DFT results

Formula; Space group; System; Theory; Remark; Result; measured
Bi1 Hf1; P6_3/mmc; -; DFT-PBEsol; -; formation energy -0.10 eV per atom; -
Hf1 S4 Se4 Sn3; Pm; -; r²SCAN+rVV10; -; volume 24.8 Å³ per atom; -
Cu2AgSb; P4/mmm; -; DFT (r2SCAN); doubtful; mean Fermi velocity 9.970 10⁵ m/s; -
β-SrSi2; I41/amd; -; PBEsol+SOC; -; density of states within about 0.2 eV of the Fermi level 0.289 states/eV per atom; -
Sc2Ti2Ir3; R-3m; -; DFT-PBEsol; -; density of states within about 0.2 eV of the Fermi level 0.472 states/eV per atom; -
C10H18Br2N4O2Sn; P-1; -; r²SCAN+D3(BJ); -; volume 10.9 Å³ per atom; -
CaTi2O5; P-1; on the lattice of CaGe2O5; hybrid DFT (HSE06); -; "onset of strong absorption (10 per μm) 5.001 eV; reflectance at 589 nm 13.46 %; refractive index at 589 nm 2.159; extinction coefficient at 589 nm 0.000; refractive index at 193 nm 2.308; extinction coefficient at 193 nm 0.873"; -
Br6 Hf1 Hg3 Se2; P2_1/c; -; hybrid DFT (HSE06); -; calculated band gap 3.22 eV; -
CsMg3CdP3; Pmm2; -; DFT (r2SCAN); -; "density 3.360 g/cm³; mean distance to the nearest neighbour 2.727 Å; lattice constant a 4.366 Å; lattice constant b 4.389 Å; lattice constant c 10.60 Å; mean distance from the P site to its first shell of neighbours 2.639 Å"; -
Ga1 Rh1 Sc1; Pnma; -; hybrid DFT (HSE06); -; formation energy -1.04 eV per atom; -
trigonal Se; P3_221; -; DFT-PBEsol; without LO-TO splitting; highest zone-center phonon frequency 201 cm⁻¹; highest zone-centre phonon = 29.5 meV, or 238 cm⁻¹ (trigonal, A1 mode, Raman)
Ag3 Cu1; Pmmn; -; DFT (r2SCAN); -; density of states within about 0.2 eV of the Fermi level 0.283 states/eV per atom; -
Ir2 Ni1 Os1 Ta2 Zn2; C222; pressurized to 5 GPa; MVS; -; density of states within about 0.4 eV of the Fermi level 0.396 states/eV per atom; -
Ag2 Al5 Ta1; I4/mmm; -; DFT-PBEsol; without LO-TO splitting; highest zone-center phonon frequency 346 cm⁻¹; -
Cs2KYBr6; Fm-3m; -; r²SCAN-L; doubtful; hole mass (harmonic mean over directions) 2.064 m_e; -
post-aragonite CaCO3; Pmmn; at 6 GPa; AM05; -; hole mass (harmonic mean over directions) 1.338 m_e; -